DFT results

Sr2Cu3S2O3 (Imm2) by r²SCAN (remark: doubtful: the cell and its end members may not have kept one structure) => excess enthalpy over a mechanical mixture of Immm Sr2Cu3O5 and Immm Sr2Cu3S5 150.9 meV atom⁻¹
Sr2Cu3S4O (Imm2) by GGA-PBEsol (remark: doubtful: the cell and its end members may not have kept one structure) => excess enthalpy over a mechanical mixture of Immm Sr2Cu3O5 and Immm Sr2Cu3S5 84.16 meV atom⁻¹